Calculated properties

We ran r²SCAN on HSE06 geometries on Mn_Ga-Si_Ga in α-GaN (charge 0, spin 5/2, about Cs symmetry, nucleus: Ga with 4 N at 1.91 to 1.97 Å, 3.19 Å from the atom with the most spin, mean of 2 alike) (remark: the isotropic part lacks core polarization; in a test radical the isotropic part was over 25% off the all-electron value) and found that its ⁶⁹Ga isotropic hyperfine coupling is 9.79 MHz and its b(⁶⁹Ga) (axial hf term, A∥ = a + 2b) is 0.64 MHz.